Q: What does HSE06 hybrid DFT give for O on C's site in 4H-SiC (space group P63mc) (4H polytype, charge +1, spin 1/2, on the hexagonal site of C, about Cs symmetry, nucleus: C with 4 Si at 1.85 to 1.88 Å, 1.85 Å from the atom with the most spin)?
A: The ¹³C isotropic hyperfine parameter a_iso is 2.29 MHz, the dipolar ¹³C hyperfine coupling constant T (A∥ = a_iso + 2T) is 3.37 MHz, the integrated spin magnetization in the atom's Voronoi volume is 0.037 electrons and the p-projected spin magnetization within the atom's PAW sphere is 0.008 electrons.